In$_2$PAs [P$\bar{4}$m2, No. 115], +0.75% [001] uniaxial strain / LDA / lowest optical phonon frequency at Γ (imaginary shown as negative) 57.33 cm^-1